{"formula": "amorphous InGaZnO₄ with a low mass density of 5.24 g cm⁻³", "case": "O atom (neighbours Ga at 1.87 Å (which has 4 O), In at 2.02 Å (4 O), Zn at 2.17 Å (4 O); 1.84 Å from the defect) at an O vacancy (charge +2; the missing O was bonded to 1 In, 2 Ga and 1 Zn; nearest metals Ga at 1.9 Å, Ga at 2.0 Å, Zn at 2.1 Å, In at 2.5 Å and Zn at 3.7 Å)", "xc": "LAK with a full core hole on r2SCAN geometries", "remark": "such values missed their lab check; a learned potential made the glass; includes a lasting rearrangement of the glass", "O K-edge onset energy relative to that of the same atom in the defect-free cell [eV]": 0.04, "O K-edge NEXAFS centroid shift referenced to the same atom without the defect [eV]": -0.28}
{"formula": "Ga₂O₃ in the amorphous state", "case": "O atom (bonded to 4 Ga; 2.69 Å from the defect) at an O vacancy (charge 0; the missing O was bonded to 3 Ga; nearest metals Ga at 1.5 Å, Ga at 1.7 Å, Ga at 2.0 Å, Ga at 2.8 Å and Ga at 3.1 Å)", "xc": "LAK on r2SCAN geometries", "remark": "such values missed their lab check; a learned potential made the glass", "¹⁷O NMR quadrupolar coupling parameter C_Q [MHz]": 2.66}
{"formula": "the gas-phase reaction BiCl → Bi + Cl", "xc": "ωB97M-V//PBE0-D3(BJ)", "remark": "not checked against measurements; spin-orbit coupling is treated only roughly", "bond dissociation enthalpy at 298 K [kJ mol⁻¹]": 299.1, "reaction Gibbs energy, Δ_rG, at T = 298 K and p = 1 bar [kJ mol⁻¹]": 270, "reaction Gibbs energy, Δ_rG, at T = 500 K and p = 1 bar [kJ mol⁻¹]": 250, "reaction Gibbs energy, Δ_rG, at T = 700 K and p = 1 bar [kJ mol⁻¹]": 230}
{"formula": "gas-phase dissociation SiMeI2⁻ → SiI2⁻ + CH3", "xc": "ωB97M-V//ωB97X-D3(BJ)", "remark": "not checked against measurements", "ΔE_diss(0 K) [eV]": 3.04}
{"formula": "clean RuAl(110) surface", "case": "Cl atom (in ClGe; bonded to Ge) of reacted GeCl4 (split into ClGe (on Ru) and 3 × Cl (on Al and Ru)), θ = 1.00 nm⁻²", "xc": "r2SCAN on r2SCAN+rVV10 geometries", "remark": "other products may be lower", "net Bader charge of the chlorine atom in the ground state [e]": -0.50}
{"formula": "wurtzite ZnO with Be on 8.33% of the cation sites", "case": "(0001) film at +2% biaxial strain, one quasi-random Zn44Be4O48 cell", "xc": "LDA", "remark": "not checked against measurements", "static dielectric constant in the c-plane, strain-clamped": 9.49, "static relative permittivity ε_r along c at constant strain": 10.32}
{"formula": "borosilicate glass with four B to 15 Si (modelled as Si30B8O72)", "case": "reaction Si-O + H2O → Si-OH + H-O of one molecule with one Si-O bond, at one 1.63 Å bond picked as typical, with the attacked Si bonded to 4 O, and the leaving O to 2 Si at an angle of 124° to the bond, in the product", "xc": "r2SCAN+rVV10", "remark": "the glass is a bond-switching model", "Si(attacked)–O(leaving) distance [Å]": 3.61, "d(Si–O) between the attacked atom and the O from the molecule [Å]": 1.61, "O(molecule)–H(transferred) distance [Å]": 3.42, "distance of the transferred hydrogen atom from the leaving oxygen atom [Å]": 0.96}
{"formula": "SiGe (space group F-43m) doped with 7.3×10²⁰ cm⁻³ C occupying 3.12% of the Si sublattice", "case": "ordered alloy, periodic dopants in charge state q = 0, undoped lattice parameters from r2SCAN, w/o SOC", "xc": "HSE06 on r2SCAN geometries", "remark": "not checked against measurements", "host-core-aligned shift of the valence band maximum (VBM) with doping [eV]": -0.005, "VBM spectral weight [%]": 97, "C share of the VB edge [%]": 1.4, "shift of the conduction band minimum on doping, referenced to the host atomic cores [eV]": -0.004, "remaining spectral weight at the bottom of the conduction band [%]": 94, "C character of the CBM [%]": 2.5}
{"formula": "the product complex of the gas-phase reaction HfCp2Cl2 + Si(OH)(NH2)3 → Hf(OSi(NH2)3)CpCl2 + CpH", "case": "singlet; second reactant: a molecular model of a silanol on nitride; surface modeled: silicon nitride", "xc": "ωB97X-D3(BJ)", "relative entropy at 298 K and 1 bar (vs. separated reactants) [J/(mol K)]": -179.2, "Hf···N separation in the additional bonding contact between the reactants [Å]": 2.39, "MBO(Hf–N) for the additional bond between reactants 1 and 2": 0.48, "sum of Hirshfeld atomic charges Σq over the fragment from reactant 1 [e]": 0.05}
{"formula": "the gas-phase reaction [GaH2Me]2 → 2 GaH2Me", "xc": "a collision-limit estimate on ωB97M(2)//PBE0-D3(BJ)", "remark": "not checked against measurements", "maximum possible log10 k∞ at 200 °C, k∞ in s⁻¹": 6.4, "maximum possible log10 k∞ at 300 °C, k∞ in s⁻¹": 8.3, "maximum possible log10 k∞ at 400 °C, k∞ in s⁻¹": 9.7}
{"formula": "SiCl₂OCH(CH₃)₂/Ti₅Si₃(0001) with mixed Si/Ti termination", "xc": "rev-vdW-DF2", "remark": "this method missed its lab check; the program warned about an electronic state", "E_f vs. CH₄(g), H₂O(g), SiH₄(g), HCl(g) and H₂(g) [eV]": -3.31}
{"formula": "amorphous TiO₂ with 4.1 OH/nm²", "case": "reaction [C2H5O]* + MoO2Cl2 → Cl* + [C2H5O]MoO2Cl at a full inhibitor layer of ethanol (bound by EtOH + OH* → C2H5O* + H2O; 4.1 per nm²), less one molecule per cell,, 1.46 nm² supercell, gas pressure 10 Pa", "xc": "transition-state theory on optB88-vdW//r2SCAN+rVV10", "remark": "not checked against measurements; in the adsorbed product the ligand only bridges to the surface; no saddle was found; one patch of a glass that a learned potential made; the products lie above the transition state; with estimated vibrations", "base-10 logarithm of the per-site net rate in s⁻¹ at 250 °C, assuming no competing reactions": 3.8, "base-10 logarithm of the per-site net rate in s⁻¹ at 400 °C, assuming no competing reactions": 4.0, "base-10 logarithm of the per-site net rate in s⁻¹ at 550 °C, assuming no competing reactions": 4.0}
{"formula": "the gas-phase ligand exchange Rh(cod)Cp + AlH3 → RhH(cod) + AlH2Cp", "case": "cod: 1,5-cyclooctadiene", "xc": "transition-state theory with Eckart tunneling on ωB97M-V//ωB97X-D3(BJ)", "remark": "not checked against measurements; in ωB97M-V at 300 °C it's limited by the products' separation, so only an upper bound; one step's saddle wasn't found in DFT", "log10 of the high-pressure-limit rate constant (cm³ molecule⁻¹ s⁻¹) at 100 °C": -24.6, "log10 of the high-pressure-limit rate constant (cm³ molecule⁻¹ s⁻¹) at 200 °C": -20.8, "log10 of the high-pressure-limit rate constant (cm³ molecule⁻¹ s⁻¹) at 300 °C": -18.4, "log10 of the high-pressure-limit rate constant (cm³ molecule⁻¹ s⁻¹) at 400 °C": -16.7}
{"formula": "amorphous Ta₂O₅ with 4.7 OH/nm²", "case": "reaction O-H* + MoCl5 → O-MoCl4* + HCl at a full inhibitor layer of (dimethylamino)trimethylsilane (bound by SiMe3(NMe2) + H* → SiC3H9* + C2H7N; 3.9 per nm²), 1.27 nm² supercell, gas pressure 10 Pa", "xc": "transition-state theory on optB88-vdW//r2SCAN+rVV10", "remark": "not checked against measurements; a surface atom is drawn up, over an unknown barrier; from a constrained structure, not a true saddle; one patch of a glass that a learned potential made; the slab has a lower form; with estimated vibrations", "log10 of the rate constant from the adsorbed state in s⁻¹ at 400 °C": -18.8}
{"formula": "CHNH* → CH* + NH* on Si-terminated IrSi(011) (b < a < c)", "xc": "harmonic transition-state theory on optB88-vdW//rev-vdW-DF2", "remark": "the same calculation in rev-vdW-DF2 missed its lab check on barriers", "log10 of the forward rate constant in s⁻¹ at 200 °C": -4.7, "log10 of the forward rate constant in s⁻¹ at 300 °C": -1.6, "log10 of the forward rate constant in s⁻¹ at 400 °C": 0.6, "log10 of the reverse reaction rate per site in s⁻¹ at unit coverages and 300 °C": 11.3}
{"formula": "Hf₀.₅Zr₀.₅O₂ in the monoclinic P21/c structure with 3.12% O-site vacancies, uncompensated", "case": "epitaxially strained to the (111) plane of the polar phase at 0% biaxial strain, in its own lowest-energy orientation, single Hf₁₆Zr₁₆O₆₂ SQS", "xc": "HSE06 on r2SCAN+rVV10 geometries", "remark": "not checked against measurements; the monoclinic phase is strongly distorted", "calculated VBM–CBM gap (counting any defect levels) [eV]": 1.84}
{"formula": "cubic GaAs", "sg": "No. 216", "case": "Zr_Ga at the (111) extrinsic stacking fault, net charge +1 e", "xc": "HSE06 on r2SCAN geometries (VASP)", "remark": "not checked against measurements; uncertain by about 0.005 eV from the potential step across the fault", "dopant segregation energy at the site closest to the fault plane, taken from the side of the polar fault with the lower dopant energy, negative values meaning segregation is favored [eV]": -0.090}
{"formula": "InP (F-43m) with C on 3.7% of the P sites (7.3×10²⁰ cm⁻³)", "case": "periodic array of neutral dopants, at the undoped r2SCAN+rVV10 lattice, no spin-orbit coupling", "xc": "HSE06 on r2SCAN geometries", "remark": "this method missed its lab check", "doping-induced increase in optical bandgap [eV]": 0.219, "hole Drude effective mass [mₑ]": 0.506, "ħω_p [eV]": 1.41}
{"formula": "the gas-phase ion-pair formation e⁻ + Rh(CO)3(NO) → Rh(CO)3⁺ + NO⁻ + e⁻", "xc": "PBE0-D3(BJ)//ωB97X-D3(BJ)", "remark": "not checked against measurements", "thermochemical threshold at 0 K [eV]": 8.76}
{"formula": "amorphous In-Ga-Zn-O (In:Ga:Zn = 1:1:4)", "case": "nearest metal to an H on metal at an O vacancy holding one H (charge +1)", "xc": "HSE06 ΔSCF on r2SCAN geometries", "remark": "not checked against measurements; a learned potential made the glass; some sites include a lasting rearrangement of the glass", "1σ spread of the Ga 2p core-level binding-energy shift over 5 sites where that atom is Ga [eV]": 0.20, "1σ spread of the Zn 2p core-level binding-energy shift over 6 sites where that atom is Zn [eV]": 0.16}
{"formula": "gas-phase dissociation Mo(EtCp)(NO) → Mo(NO) + EtCp", "xc": "ωB97M-V//ωB97X-D3(BJ)", "remark": "not checked against measurements; a ground state's spin is unsure; spin-contaminated", "energy required to break the bond at T = 0 K [eV]": 3.64}
{"formula": "isolated neutral F–Lu atom pair", "case": "spin treatment: unrestricted, state: lowest found", "xc": "scalar-relativistic LDA", "remark": "unlike r2SCAN's", "net number of unpaired electrons at 0.45 Å": 2, "net number of unpaired electrons at 0.5 Å": 2, "net number of unpaired electrons at 0.6 Å": 2, "net number of unpaired electrons at 0.7 Å": 2}
{"formula": "gas-phase dissociative ionization e⁻ + nPrOH → CH3CH2CHOH + H⁺ + 2 e⁻", "case": "parent molecule: 1-propanol", "xc": "B2GP-PLYP-D3(BJ)//ωB97X-D3(BJ)", "remark": "this method's mean absolute error is over its lab check's limit", "thermochemical threshold at 0 K [eV]": 17.51}
{"formula": "monolayer MoSe₂ sandwiched between two WSe₂ monolayers in AbA BcB CaC registry (lettered from the bottom)", "case": "anion positions in capital letters, lowest plane first, strained to remove the lattice mismatch", "xc": "rev-vdW-DF2", "remark": "not checked against measurements", "valence band edge referenced to the upper vacuum level [eV]": -5.241, "E_C − E_vac,top [eV]": -4.155}
{"formula": "[In(NH₃)₆]³⁺ dissolved in water", "case": "S = 0 state in an octahedral environment", "xc": "B3LYP-D4/C-PCM with no outer waters", "d(In–NH3) [Å]": 2.291}
{"formula": "splitting of surface-bound SiI into adsorbed iodine and silicon atoms on Si-terminated tetragonal WSi₂(112)", "xc": "RPBE//rev-vdW-DF2", "barrier height from the adsorbed reactant to the transition state [eV]": 0.10}
{"formula": "Ti–O bond cleavage in Ti(OH)₃-OTi(OH)₃ (TiO₂ cluster model) by HF₂⁻ and NH₄⁺ in aqueous solution", "case": "reactants plus 3 explicit H2O, preformed etchant complex conc. 1 M, incoming group attaches to the metal first", "xc": "r2SCAN-D4/SMD//B3LYP-D4", "remark": "this method missed its lab check; the metal has fewer neighbors than in many solids, so may react far more easily than its film; the metal may hold too few waters; ωB97M-V's barriers on metals are below measured ones; forms with a further bridge, which can be much lower, were left out", "effective activation Gibbs energy at 25 °C (maximum rise above the lowest preceding minimum, reactants included) [kJ mol⁻¹]": 48.0, "log10(k_Eyring/s⁻¹) per bond at 25 °C with 1 mol/L pre-associated etchant": 4.4}
{"formula": "Al occupying Sc sites at the coincidence-lattice interface of Al₃Sc(111) against N-terminated TaN(0001) (WC structure)", "case": "1 antisite/0.87 nm², 1:4 surface-cell match, twist angle 0°, strain in TaN of -1.6% and -1.6%", "xc": "PBEsol", "remark": "the same calculation in r2SCAN missed its lab check; an idealized interface, with no sites tried inside the TaN; the conductor would break within itself first; the fracture surfaces are metastable", "Rice–Wang ΔW per antisite atom segregated to the Al₃Sc fracture surface (negative if embrittling) [eV]": 0.06}
{"formula": "monoclinic HfZrO₄", "sg": "No. 4", "case": "substitutional silicon on the hafnium site (Si_Hf), chemically ordered alloy", "xc": "HSE06", "remark": "this charge state isn't settled", "d_NN(Si–O) at q = -1 [Å]": 1.67, "distance of the Si atom from the lattice site, charge -1 [Å]": 0.61, "d_NN(Si–O) at q = -2 [Å]": 1.76, "distance of the Si atom from the lattice site, charge -2 [Å]": 0.49}
{"formula": "gaseous Htriaz", "case": "name: 1,3-diisopropyltriazene", "xc": "B2GP-PLYP-D3(BJ)//ωB97X-D3(BJ)", "vertical ionization energy [eV]": 8.72}
{"formula": "gas-phase ligand-exchange reaction InF₃ + Si₂H₆ → InHF₂ + SiH₃SiH₂F", "xc": "ωB97X-D3(BJ)", "In-H distance (new bond, first product) [Å]": 1.68, "MBO(In–H) for the new bond in the first product": 0.96, "partial atomic charge (Hirshfeld) on In in product 1 [e]": 0.80, "newly formed Si–F bond distance in product 2 [Å]": 1.61, "Mayer bond order of the new Si-F bond in the second product": 1.06, "Si Hirshfeld charge (reaction site, product 2) [e]": 0.33}
{"formula": "reaction NiCp(NO)* → Ni(Cp)* + NO* on Al/Ni-terminated NiAl(110)", "xc": "RPBE//rev-vdW-DF2", "remark": "this method puts whole depositions too far uphill", "reaction energy for separately adsorbed reactants and products [eV]": 0.17}